Within optB88-vdW//rev-vdW-DF2, COH adsorbed on the N/Ti-terminated TiN(100) surface (remark: the same calculation in rev-vdW-DF2 missed its lab check) is found to have a formation energy (against CH4(g), H2O(g) and H2(g)) of 2.88 eV.
the gas-phase reaction MoCl5 + SiF(OSiH3)3 → MoCl4F + SiCl(OSiH3)3 (second reactant: a molecular model of a fluoride; surface modeled: silica) was studied in ωB97M-V//ωB97X-D3(BJ), where its Eckart tunneling factor at the highest transition state (100 °C) equals 1, its Eckart tunneling factor at the highest transition state (200 °C) equals 1, its Eckart tunneling factor at the highest transition state (300 °C) equals 1 and its Eckart tunneling factor at the highest transition state (400 °C) equals 1.
Within LDA on r²SCAN geometries, the γ-line for a rigid shift of 1/2[1-10] on the (111) plane of cubic boron nitride (F-43m) (cut through the narrowly spaced double layer, i.e. the glide set) (remark: not checked against measurements; the true top may lie between two points) is found to have a unstable stacking fault energy (also relaxed sideways) of 3774 mJ/m².
Within HSE06-D3//r²SCAN+rVV10, AlMe2Cl adsorbed on bare amorphous Al2O3 (molecularly adsorbed at 0.90 per nm²) (remark: not checked against measurements; one small patch, and a learned potential made the glass; counts from the monomer, though the vapour can be largely dimers; at best metastable, as a reacted form is lower in r2SCAN+rVV10) is found to have an adsorption energy (negative if bound) of -2.95 eV.
Within HSE06 on r²SCAN+rVV10 geometries, wurtzite Al0.75Sc0.25N with Gd on 4.17% of the cation sites (stress-free, one quasi-random Al34Sc12Gd2N48 cell, uniform polarization reversal through the layered hexagonal structure) (remark: 4f levels left out) is found to have a calculated band gap (at the transition state) of 2.9 eV.
2H-WS2 (P63/mmc) with a substitutional Ta_W density of 5.7×10²⁰ cm⁻³ (3.12% of the W sublattice) (layered crystal in bulk form, neutral dopant superlattice, r2SCAN+rVV10 cell parameters of the undoped host, SOC excluded) was studied in r²SCAN on r²SCAN+rVV10 geometries (remark: not checked against measurements), where its band velocity relative to the undoped band's (corrected for the array's band folding, at the Fermi surface) equals 0.98, its spectral weight kept by the unfolded band (at the Fermi surface) equals 84 %, its share of the band on Ta (at the Fermi surface) equals 5.3 % and its share of the band on the replaced atom before doping (at the Fermi surface) equals 2.1 %.
Zn,O-codoped wurtzite GaN with 4.17% of the cation sites occupied by Zn and 4.17% of the anion sites by O (zero pressure, one Ga46Zn2N46O2 SQS, single-domain state) was studied in HSE06 hybrid DFT (remark: the same calculation in r2SCAN+rVV10 missed its lab check), where its piezoelectric constant d33 equals 2.7 pm/V, its piezoelectric constant d31 equals -1.4 pm/V, its piezoelectric constant d15 equals -3.0 pm/V and its piezoelectric constant d33,f of a clamped film (along c) equals 2.02 pm/V.
the reaction MoCp(CO)2(NO)* → MoCp(CO)2* + NO* on Mo(110) precovered with 4.6 H per nm² (surface cell area 1.75 nm²) was studied in optB88-vdW//rev-vdW-DF2 (remark: the same calculation in rev-vdW-DF2 missed its lab check on clean surfaces' barriers; only an estimate, as no saddle converged), where its activation barrier from the adsorbed reactant equals 0.67 eV, its energy of the transition state relative to the gas-phase reactant equals -5.22 eV and its energy of the transition state less that on the clean surface, both relative to the gas equals 0.21 eV.
The reaction Zr* + 4 F* + 2 NH3(g) → Zr vacancy + ZrF4(NH3)2(g) at a top Zr atom (originally bonded to 6 F) on β-ZrF4 (100) facet (1.54 nm² surface cell) was studied in RPBE//r²SCAN+rVV10 (remark: not checked against measurements), where its overall reaction energy per atom removed equals -0.49 eV.
dissociative electron capture by gaseous InCl2Br to give InCl2⁻ and atomic bromine was studied in CCSD(T)//ωB97X-D3(BJ) (remark: not checked against measurements), where its thermochemical threshold energy at 0 K equals -0.17 eV.
A Ga atom (bonded to 4 O; 2.57 Å from the defect) at interstitial H (charge -1; as H on metal; nearest metals Ga at 1.6 Å, Ga at 2.6 Å, Ga at 3.1 Å, Ga at 3.2 Å and Ga at 3.3 Å) in amorphous In-Ga oxide (In:Ga = 1:5) was studied in HSE06 on r²SCAN geometries (remark: such values missed their lab check; a learned potential made the glass; usually not the lowest form at this charge), where its quadrupole coupling C_Q of ⁷¹Ga equals 8.9 MHz.
Within transition-state theory on rev-vdW-DF2//r²SCAN+rVV10, the etch step *Mg + *OH + HBr(g) → *Mg-Br + H2O(g) (HBr turning OH into H2O; once the site has reacted with 1 HBr) on bare MgO(100) (1.41 nm² cell) (remark: not checked against measurements; a barrierless path may exist; the products lie above the transition state) is found to have a log10 of the rate of crossing the barrier in s⁻¹ (from the gas at 1 Torr, per free site, 250 °C) of -0.3, a log10 of the rate of crossing the barrier in s⁻¹ (from the gas at 1 Torr, per free site, 600 °C) of 1.1, a log10 of the rate constant of crossing the barrier in s⁻¹ (from the adsorbed state, 25 °C) of -3.2, a log10 of the rate constant of crossing the barrier in s⁻¹ (from the adsorbed state, 250 °C) of 3.8 and a log10 of the rate constant of crossing the barrier in s⁻¹ (from the adsorbed state, 600 °C) of 7.5.
Within LAK on r²SCAN geometries, the F-43m InAs host with bismuth incorporated at 1.56% of the arsenic lattice positions (2.8×10²⁰ cm⁻³) (non-SOC calculation, ordered array of charge-neutral dopants, undoped r2SCAN+rVV10 cell parameters) (remark: not checked against measurements) is found to have a shift of the valence band edge on doping (aligned at the host's cores) of 0.049 eV, a spectral weight kept by the valence band edge of 93 %, a share of the valence band edge on Bi of 5.5 %, a shift of the conduction band edge on doping (aligned at the host's cores) of 0.008 eV, a spectral weight kept by the conduction band edge of 99 % and a share of the conduction band edge on Bi of 0.6 %.
Within rev-vdW-DF2, the surface step AlH2(N(CH3)3)* → AlH(N(CH3)3)* + H* on the Al/Co-terminated CoAl(110) surface (remark: this method missed its lab check) is found to have an activation barrier from the adsorbed reactant of 0.01 eV.
Within DFT-LDA, SrHfO3 perovskite containing 1 hafnium vacancy and 2 oxygen vacancies per 8 formula units (stress-free P1 cell, most stable ordering found, pseudocubic frame with a ≤ b ≤ c, single-domain state at 0 K, strain held fixed) (remark: the same calculation in r2SCAN+rVV10 missed its lab check) is found to have a mean static permittivity of 22.6, a static permittivity along a of 21.6, a static permittivity along b of 25.0 and a static permittivity along c of 21.1.
Within PBEsol on rescaled r²SCAN geometries, brittle cleavage parallel to the (110) crystallographic plane of cubic iron monoaluminide (Pm-3m) (iron and aluminum in the top layer of each fracture surface, split between planes spaced 2.01 Å apart) (remark: not checked against measurements) is found to have a relaxed work of separation (both faces together, in the 1×1 cell) of 4.86 J/m², a rigid work of separation (both faces together, unrelaxed) of 5.33 J/m² and a peak traction (in rigid separation, estimated at r2SCAN's peak opening) of 36.7 GPa.
Within r²SCAN+rVV10, an unsupported (111) nanosheet comprising 8 cationic layers of m-Hf0.5Zr0.5O2 (P21/c) (Hf planes alternating with Zr planes, H2O coverage: 4 per 49 Å² cell on each face) (remark: not checked against measurements; sensitive to the arrangement of H) is found to have an effective coordination number in cation layer 1 (counted from the face with the higher vacuum level) of 6.7, an effective coordination number in cation layer 2 (counted from the face with the higher vacuum level) of 6.7, an effective coordination number in cation layer 3 (counted from the face with the higher vacuum level) of 6.7, an effective coordination number in cation layer 4 (counted from the face with the higher vacuum level) of 6.7, an effective coordination number in cation layer 5 (counted from the face with the higher vacuum level) of 6.7 and an effective coordination number in cation layer 6 (counted from the face with the higher vacuum level) of 6.7.
Mg replacing Hf (Mg_Hf) in monoclinic hafnium dioxide (P21/c) (spin-polarized, total moment 0 μB at charge state 0 and 1 μB at charge state -1) was studied in HISS (remark: one charge is never the lowest (negative U); this method missed its lab check), where its transition level above valence band (0/-1) equals 2.10 eV and its transition level below conduction band (0/-1) equals 4.47 eV.
Within HSE06 (relaxed in HSE06), nitrogen substituting for oxygen in amorphous indium gallium zinc oxide (In:Ga:Zn = 1:4:1) (at the oxygen site whose three bonds to gallium measured 1.81, 1.93 and 1.94 Å before defect formation) (remark: a learned potential made the glass; not checked against measurements, and a related check on crystals missed; one site in one model; includes a lasting rearrangement of the glass) is found to have a transition level below conduction band (0/-1) of 1.76 eV, a transition level above valence band (+1/-1) of 1.82 eV and a transition level above valence band (0/-1) of 1.49 eV.
structurally amorphous Ta48Al12C40 (quenched from the melt) was studied in LDA on PBEsol geometries (remark: some light atoms bonded to each other; one sample is partly crystalline; a learned potential made the glass), where its density of states at the Fermi level equals 0.35 states/(eV atom).
Within ωB97M-V/C-PCM//B3LYP-D4, the aqueous reaction H2O2 + SiF(OH)2(SiH3) → H2O + SiF(OH)2(OSiH3) (undissociated molecules at 1 mol/L in pure water, no explicit solvent) (remark: checked against only a few measurements) is found to have a Gibbs energy of reaction at 25 °C of -546.6 kJ/mol.
Within RPBE//rev-vdW-DF2, SiH3SiH2 adsorbed on Ni/Si-terminated NiSi(010) (axes b < a < c) (remark: the same calculation in rev-vdW-DF2 missed its lab check; an adsorbate has partly split) is found to have a formation energy (against SiH4(g) and H2(g)) of -0.44 eV.
a random wurtzite Ga0.833In0.167N alloy was studied in r2SCAN meta-GGA, where its lattice constant a equals 3.243 Å, its lattice constant c equals 5.272 Å, its mean Ga-N bond length equals 1.958 Å and its mean In-N bond length equals 2.124 Å.
Within HSE06 on r²SCAN geometries, a Zn atom (bonded to 4 O; 3.57 Å from the defect) at an O vacancy (charge +2; the missing O was bonded to 2 In and 2 Zn; nearest metals Zn at 1.9 Å, In at 2.2 Å, In at 2.3 Å, Zn at 2.5 Å and In at 3.6 Å) in a-InGaZnO (In:Ga:Zn = 3:1:2) (remark: such values missed their lab check; a learned potential made the glass) is found to have a quadrupole coupling C_Q of ⁶⁷Zn of -19.3 MHz.